First-principles data

| Formula | Symmetry | Case | Functional | EA [eV] | measured |
|---|---|---|---|---|---|
| 3R-copper indium oxide | - | (11-20) slab, 5.0 Å slab | r²SCANh | 3.75 | - |
| aluminum oxide | R-3 | (11-20) slab, 4.8 Å slab | PBEsol | 3.57 | Al2O3 (amorphous): electron affinity 3 eV |
| ordered In₀.₅Ga₀.₅S | P-3m1 | 2D sheet, 2-layer stack | r²SCAN+D3(BJ) | 4.17 | - |
| NaSrAs | P-62m | (10-10) surface, 20.2 Å film | WC | 1.46 | - |
| zinc-blende SiGe | F-43m | (110) surface, 17.6 Å film, hydrogen-capped | LDA | 3.79 | - |
| ordered In₀.₅Ga₀.₅N | Cm | (0 1 0) slab, 10.1 Å slab | PBEsol | 4.70 | - |
| cuprite-type silver(I) oxide | - | (1 1 1) slab, 5.6 Å slab | PBE | 4.73 | - |
| zinc-blende cadmium sulphide | F-43m | (1 1 0) slab, 12.4 Å slab | PBEsol | 4.54 | CdS (P63mc): electron affinity 4.5 eV (n-type) |